Computed values

- elpasolite dipotassium sodium hexafluoroaluminate: r2SCAN ρ_calc 3.04 g/cm3, decomposition energy ΔE_d (compound minus competing phases) -47 meV/atom, cohesive energy 4.64 eV/atom; vs experiment: density 2.99 g/cm³ (elpasolite, measured specific gravity)